DFT results

Crystal & System & Theory & Volume [Å³ per atom] \\
\hline
CuAu-ordered Ga2PAs & (001) plane strained biaxially by +2.25% & r2SCAN & 22.2 \\